Simulation summary

distorted, bare (100) slab of cubic TaN, C atom (in C6H18N3Sn; bonded to 3 H and N; one of 6 alike) of reacted Sn(NMe2)4 (split into C6H18N3Sn (on Ta) and C2H6N (on Ta)), at a coverage of 0.65/nm² / r2SCAN on r2SCAN+rVV10 geometries (remark: the thin slab distorts; the surface is metastable, as it has a lower form; other products may be lower) / Bader charge on C in the ground state 0.30 e / final-state Bader charge of C, including the core-hole charge -0.82 e / ΔN_Bader of the adsorbate (core-hole state minus ground state, overestimates charge transfer) 0.47 / difference between the highest and lowest initial-state C 1s shifts of like atoms 0.29 eV